copper niobate in P2_1/c, monoclinic; HSE06; total magnetic moment per atom 0.0 Bohr magnetons per atom
TiTaRu2IrGeSi in Cc; r2SCAN; total magnetic moment per atom 0.0 Bohr magnetons per atom
CrSnAsO6 in P4_2nm, tetragonal; HSE06 (remark: the magnetic order is undecided); total magnetic moment per atom 0.0 Bohr magnetons per atom
Ca46Sc3Al17 in P1, triclinic; r2SCAN; total magnetic moment per atom 0.0 Bohr magnetons per atom
tin ditelluride in P-3m1, trigonal; rev-vdW-DF2; total magnetic moment per atom 0.0 Bohr magnetons per atom
CoIrIn6 in Cmmm; r2SCAN; total magnetic moment per atom 0.0 Bohr magnetons per atom
Ti21N23 in P4/mmm; r2SCAN; total magnetic moment per atom 0.0 Bohr magnetons per atom
TaNb2Bi in P4/nmm, tetragonal; r2SCAN+rVV10; total magnetic moment per atom 0.0 Bohr magnetons per atom
Mo6Zn3GaN2 in R32, rhombohedral; r2SCAN; total magnetic moment per atom 0.0 Bohr magnetons per atom
MgSnSb2 in I-42d, tetragonal; r2SCAN+rVV10; total magnetic moment per atom 0.0 Bohr magnetons per atom
SRO in C222_1, orthorhombic; r2SCAN; total magnetic moment per atom 0.0 Bohr magnetons per atom [observed: SrRuO3 (GdFeO3-type orthorhombic perovskite, Pnma): saturation moment per atom = 0.32 μB (approximate)]
Ca12Si3O16(OH)4 in P42/n; PBEsol; total magnetic moment per atom 0.0 Bohr magnetons per atom
Pt5Al3 in Cmmm, orthorhombic; r2SCAN; total magnetic moment per atom 0.0 Bohr magnetons per atom
CsKNaTlF6 in P-1; HSEsol; total magnetic moment per atom 0.0 Bohr magnetons per atom
MgNb2O4 in Pnnm, orthorhombic; r2SCAN; total magnetic moment per atom 0.0 Bohr magnetons per atom
t-triiron boride in I-4, tetragonal; r2SCAN; total magnetic moment per atom 1.8 Bohr magnetons per atom